Simulation summary

formula & symmetry & case & theory & remark & result \\
\hline
Ba2Y3Si2O8F5 & Pba2 & holes & r2SCAN + SOC & The holes are so heavy that they may hop rather than move in bands, which the calculation assumes & Seebeck coefficient (1e+18 cm⁻³ doping, 300 K) 737 μV/K; Seebeck coefficient (1e+19 cm⁻³ doping, 300 K) 538 μV/K; Seebeck coefficient (1e+20 cm⁻³ doping, 300 K) 339 μV/K; Seebeck coefficient (1e+21 cm⁻³ doping, 300 K) 134 μV/K \\
KHg(CN)2I & Cmcm & - & r2SCAN and r2SCAN+rVV10 & - & low-frequency dielectric constant 12 \\